Calculated properties

According to HSE, the F-H pair (F<sub>N</sub>–H<sub>i</sub>) in wurtzite gallium(III) nitride (lowest-energy configuration for each charge state) (remark: the pair may not be bound; not checked against measurements) has a CTL (+3/+1) referenced to the valence band edge, cell volume changed hydrostatically by -1.5% of 1.154 eV, a CTL (+3/+1) referenced to the valence band edge, cell volume changed hydrostatically by +1.5% of 1.232 eV, a Fermi level above E<sub>V</sub> at which the stable charge state changes between +3 and +1, with -2% biaxial strain in the (001) plane of 1.038 eV, a Fermi level above E<sub>V</sub> at which the stable charge state changes between +3 and +1, with +2% biaxial strain in the (001) plane of 1.214 eV, a Fermi level above E<sub>V</sub> at which the stable charge state changes between +3 and +1, for the lowest-energy defect orientation at -1% strain under uniaxial stress along [100] of 1.106 eV and a Fermi level above E<sub>V</sub> at which the stable charge state changes between +3 and +1, for the lowest-energy defect orientation at +1% strain under uniaxial stress along [100] of 1.169 eV.
According to HSE, a substitutional Au impurity at the Si site in alpha-quartz silicon dioxide (total spin moment of 1 μB in the 0 charge state and 0 μB in the -1 charge state) (remark: such values missed their lab check) has an emission FWHM at 0 K for electron capture in charge state 0 of 0.58 eV.
At the r²SCAN-D4//ωB97X-D3(BJ) level, the gas-phase ion-pair formation e⁻ + Mo(O)MeCl → MoMeCl⁺ + O⁻ + e⁻ (remark: not checked against measurements) shows a thermodynamic energy threshold E<sub>thr</sub> at 0 K of 13.32 eV.
At the r²SCAN level, Ag at the (10-12)[1-210] symmetric tilt grain boundary in hcp Ru (most stable site, one solute atom per 0.69 nm²) shows a distance from the Ag solute to the nearest Ru atom of 2.61 Å, a Bader charge of the silver solute of -0.07 e and a site volume of the Ag solute from Voronoi tessellation of 15.6 Å^3.
According to optB88-vdW//rev-vdW-DF2, C<sub>2</sub>H<sub>4</sub>* → CH<sub>2</sub>CH* + H* on Al/Co-terminated CoAl(110) (remark: the same calculation in rev-vdW-DF2 missed its lab check) has an activation energy from the adsorbed reactant of 0.34 eV and a transition-state energy referenced to the vapour-phase reactant of -0.91 eV.
According to GGA-PBEsol, the anatase polymorph of TiO<sub>2</sub> with 1 O-site vacancy and substitution of 2 Ti by Nd per 8 formula units (most stable of the configurations tested, unstressed, P1 space group, axes in the ideal anatase setting with a ≤ b) (remark: not checked against measurements; the anatase cell is probably only metastable; the anatase cell is partly reconstructed; an anion lies between two sites, so this means little; includes local shifts around the defects) has a site-averaged Ti polar displacement δ<sub>a</sub> of 0.010 Å, a site-averaged Ti polar displacement δ<sub>b</sub> of 0.050 Å, an average polar shift of Ti in the c direction of 0.004 Å and an ionic polarization calculated from formal charges of 3.4 μC/cm2.
At the optB88-vdW//rev-vdW-DF2 level, the bond scission of adsorbed CH<sub>2</sub>CO that gives CH<sub>2</sub>C* and O* on molybdenum (321) (remark: the same calculation in rev-vdW-DF2 missed its lab check) shows an activation energy from the adsorbed reactant of 0.31 eV and a transition-state energy referenced to the vapour-phase reactant of -2.55 eV.
According to PBE0-D3(BJ)//ωB97X-D3(BJ), the gas-phase dissociative ionization e⁻ + CoF → Co⁺ + F + 2 e⁻ (remark: not checked against measurements; a ground state's spin is unsure) has a thermodynamic energy threshold E<sub>thr</sub> at 0 K of 12.15 eV.
According to GGA-PBEsol, amorphous-phase Ta<sub>30</sub>Al<sub>45</sub>N<sub>25</sub> (quenched from the melt) (remark: a learned potential made the glass) has a dens. of 8.05 g cm⁻³.
At the DD-RSH-CAM level, a substitutional Fe impurity at the Hf site in orthorhombic ordered Hf<sub>0.5</sub>Zr<sub>0.5</sub>O<sub>2</sub> (space group Cmmm) (remark: less sure for a partly filled d or f shell; this method missed its lab check) shows a trap level E<sub>t</sub> − E<sub>v</sub> (2+/-) of 1.31 eV, a trap depth E<sub>c</sub> − E<sub>t</sub> (2+/-) of 5.14 eV, a trap level E<sub>t</sub> − E<sub>v</sub> (-/2-) of 4.17 eV and a trap depth E<sub>c</sub> − E<sub>t</sub> (-/2-) of 2.28 eV.
According to HISS, the vacancy-vacancy pair (Va<sub>O</sub>–Va<sub>O</sub>) in monoclinic IGZO (InGaZnO<sub>4</sub>) (space group P2/m) (cation-ordered structure, O site coordinated by 1 Ga + 3 In (mean distance 2.15 Å) and O site coordinated by 1 Ga + 3 In (mean distance 2.15 Å), total magnetic moment 1 μB for q = +3 and 0 μB for q = +2) (remark: one charge is never the lowest (negative U); an unsure charge correction; from an extrapolated curve; such barriers missed their lab check, and real ones can be far lower) has a classical e⁻ capture barrier (CCD curve crossing, q<sub>initial</sub> = +3) of 0.29 eV.
According to rev-vdW-DF2, O in place of one Rh atom 0.8 Å below the Si-terminated MnP-type RhSi(011) surface (axes b < a < c, O relaxes off the site) (remark: this method missed its lab check on pure metals) has a substitution energy ΔE<sub>sub</sub> (O reservoir: H<sub>2</sub>O gas minus H<sub>2</sub>, Rh reservoir: solid Rh) of 1.58 eV and a segregation energy E<sub>seg</sub> with respect to the same type of site at a depth of 3.3 Å (negative if this site is favoured) of -0.82 eV.